Computed values

MgCu$_4$In intermetallic (space group F-43m)
functional: PBEsol
remark: not checked against measurements
square of the Drude plasma energy, (ħω_p)²: 45.6 eV²

NbRh$_3$ intermetallic (space group P6$_3$/mmc)
functional: PBEsol
remark: not checked against measurements
squared Drude plasma frequency (ħω_p)² along a: 27.4 eV²
cc component of the squared intraband plasma frequency, (ħω_p,cc)²: 31.7 eV²

Cu$_3$Sn intermetallic (space group P6$_3$/mmc)
functional: RPBE
remark: not checked against measurements
squared Drude plasma frequency (ħω_p)² along a: 46.5 eV²
cc component of the squared intraband plasma frequency, (ħω_p,cc)²: 48.2 eV²

Heusler Ni$_2$ScAl
functional: RPBE
remark: not checked against measurements
square of the Drude plasma energy, (ħω_p)²: 27.1 eV²